Computed values

CaSr3SiGeO8 (C2) by vdW-DF-cx (remark: doubtful: it includes the strain energy of another functional's geometry) -> ΔE_mix vs. F222 Sr4SiGeO8 and F222 Ca4SiGeO8 8.382 meV/atom